Calculated properties

## orthorhombic In2Al2PSb3 (space group Pmm2)
MACE-MPA-0+D3(BJ) (machine-learned potential) results
shear modulus (Hill average): 21.87 GPa
Young's modulus (Hill average): 58.15 GPa
Poisson's ratio (Hill average): 0.330
Vickers hardness (empirical estimate): 3.302 GPa
longitudinal speed of sound in a polycrystal: 4.206 km/s
transverse speed of sound in a polycrystal: 2.121 km/s